First-principles data

Within DFT (PBEsol), Nb2V2CN3 [Cm] (ε = -3% along [001], all other strain components zero) is found to have an average DOS within approximately ±0.2 eV of the Fermi level of 0.457 states/eV per atom. Within DFT (PBE), Si [Pm-3m] is found to have an average DOS within approximately ±0.2 eV of the Fermi level of 0.433 states/eV per atom, a mean magnitude of the group velocity on the Fermi surface of 13.20 10⁵ m/s, a G_H of 28.27 GPa, an isotropic Young's modulus in the Voigt–Reuss–Hill (VRH) scheme of 77.66 GPa, an elastic stiffness c11 of 203.5 GPa and an elastic stiffness c12 of 51.61 GPa. When Si (Fd-3m) is measured, the Young's modulus is 160 GPa (300 K, nominal value). When Si (diamond cubic, Fd-3m) is measured, the shear modulus is 63.7 GPa (300 K, square root of c44(c11-c12)/2 from single-crystal constants).